Sr8Zr2Ta19Fe19Co2Sb21S8 (space group Imm2); r²SCAN; formation enthalpy -0.7 eV/atom